{"compound": "Cu₃AgPd₂", "space_group": "P4/mmm", "system": "(101) surface plane, 11.4 Å film", "method": "HSE06", "work function [eV]": 4.4}
{"compound": "Ag2Te3", "space_group": "Immm", "system": "(001) surface, 5.0 Å film", "method": "r²SCAN+SOC", "work function [eV]": 5.3}
{"compound": "ordered W₀.₂Mo₀.₈S₀.₈Se₁.₂", "system": "Br incorporated on the Se sublattice (Br_Se) (site 1 of 6) in a sheet, 1 in 12", "method": "HSE06", "remark": "doubtful", "work function [eV]": 4.4}
{"compound": "Ca₂Sr₃Ba₄", "space_group": "C2/m", "system": "(110) surface plane, 12.5 Å film", "method": "HSE06", "work function [eV]": 2.5}
{"compound": "Cu₄Pd", "space_group": "C2/m", "system": "(010) surface plane, 5.5 Å film", "method": "mBEEF", "remark": "doubtful", "work function [eV]": 4.6}
{"compound": "PbLi₂Rb₂O₄", "space_group": "C2/m", "system": "(010) surface plane, 5.1 Å film", "method": "EV93", "work function [eV]": 3.1}
{"compound": "Ni₄TiMg₃", "space_group": "P4/mmm", "system": "(110) surface plane, 8.4 Å film", "method": "GGA-PBEsol", "work function [eV]": 4.0}
{"compound": "SnCa₂Ba", "space_group": "Cmcm", "system": "(001) surface plane, 4.5 Å film", "method": "r²SCAN+SOC", "work function [eV]": 2.3}
{"compound": "ordered ScSe₀.₅S₀.₅", "space_group": "R3m", "system": "(112̄0) surface plane, 5.5 Å film", "method": "GGA-PBEsol", "work function [eV]": 3.3}
{"compound": "TaZrHf₂Si₂", "space_group": "Fmm2", "system": "(110) surface plane, 8.9 Å film", "method": "r²SCAN+SOC", "work function [eV]": 3.6}
{"compound": "Zr₃Fe₂Si₄", "space_group": "C2/m", "system": "(010) surface plane, 7.8 Å film", "method": "r²SCAN", "work function [eV]": 4.3}
{"compound": "Mo2As3", "space_group": "P21/m", "system": "(001) surface, 8.6 Å film", "method": "r²SCAN+rVV10", "work function [eV]": 4.9}
{"compound": "PtAl3", "space_group": "Pnma", "system": "(100) surface, 3.4 Å film", "method": "r²SCAN", "remark": "doubtful", "work function [eV]": 4.6}
{"compound": "VHfS₂Se₂", "system": "neutral Hf vacancy defect (Va_Hf) in a sheet, 36-atom cell", "method": "HSE06", "remark": "doubtful", "work function [eV]": 6.1}
{"compound": "V2Rh3", "space_group": "Immm", "system": "(010) surface, 3.6 Å film", "method": "HISS", "remark": "doubtful", "work function [eV]": 4.4}
{"compound": "Ag3Sn", "space_group": "Imm2", "system": "(100) surface, 9.4 Å film", "method": "r²SCAN", "work function [eV]": 4.3}
{"compound": "Mo₃V₃Si₂", "space_group": "R32", "system": "(101̄0) surface plane, 7.8 Å film", "method": "HSE06", "work function [eV]": 4.2}
{"compound": "Ta₂ZrC₃", "space_group": "C2/c", "system": "(010) surface plane, 4.8 Å film", "method": "r²SCAN", "work function [eV]": 3.4}
{"compound": "PtLa", "space_group": "Fm3̄m", "system": "(110) surface plane, 8.4 Å film", "method": "HSE06", "work function [eV]": 3.2}
{"compound": "Zn₄Rh₅Si", "space_group": "P4/mmm", "system": "(110) surface plane, 4.2 Å film", "method": "EV93", "work function [eV]": 4.2}
{"compound": "HfAgGe2", "space_group": "P4/nmm", "system": "(100) surface, 7.7 Å film", "method": "GGA-PBEsol", "work function [eV]": 4.6}
{"compound": "Nb₃Si₂", "space_group": "P4/mbm", "system": "(100) surface plane, 13.4 Å film", "method": "HSE06", "work function [eV]": 4.2}
{"compound": "AgAuZr₂", "space_group": "P4/mmm", "system": "(110) surface plane, 6.5 Å film", "method": "WC", "work function [eV]": 3.8}
{"compound": "Sn₂Ir₂Ba", "space_group": "Fddd", "system": "(010) surface plane, 11.5 Å film", "method": "HSE06", "work function [eV]": 3.7}
{"compound": "Sc₆AsS₅", "space_group": "C2/m", "system": "(010) surface plane, 5.5 Å film", "method": "GGA-PBEsol", "work function [eV]": 2.9}
{"compound": "BiAgMg", "space_group": "F4̄3m", "system": "(110) surface plane, 21.1 Å film", "method": "LDA", "work function [eV]": 4.3}
{"compound": "SnIrY", "space_group": "Pnma", "system": "(001) surface plane, 8.0 Å film", "method": "HSE12s", "work function [eV]": 3.4}
{"compound": "InPdBa", "space_group": "C2/m", "system": "(001) surface plane, 11.4 Å film", "method": "r²SCAN+rVV10", "work function [eV]": 2.3}
{"compound": "Ga₂NiBa", "space_group": "R3̄m", "system": "(101̄0) surface plane, 3.6 Å film", "method": "HSE06", "work function [eV]": 3.3}
{"compound": "CoYSi", "space_group": "P4/nmm", "system": "(100) surface plane, 9.8 Å film", "method": "LDA", "work function [eV]": 3.6}
{"compound": "WNbTe₄", "system": "ultrathin sheet", "method": "r²SCAN", "work function [eV]": 5.1}
{"compound": "AlCuPt", "space_group": "P3̄m1", "system": "(112̄0) surface plane, 4.2 Å film", "method": "HSE06", "work function [eV]": 4.7}